O dangling bond with two Al back bonds close to the interface of amorphous Al₂O₃ on monolayer MoS₂, 2.1 Å into the amorphous Al2O3 from interface 2, total charge 0, reaction: O-H → bare O + H on a nearby anion by r2SCAN+rVV10 (remark: one path at one site in one model; not checked against measurements) → energy of the initial state relative to the neutral passivated site alone 0.06 eV, energy of the transition state relative to the neutral passivated site alone 1.48 eV, energy of the final state relative to the neutral passivated site alone 1.02 eV